DFT results

* TaNb₂Ru₅ (Pbam), (100) slab, 13.5 Å film: HISS density of states within about 0.2 eV of the Fermi level 0.265 states/eV per atom
* YSc₈ (I4/mmm): r2SCAN density of states within about 0.2 eV of the Fermi level 1.909 states/eV per atom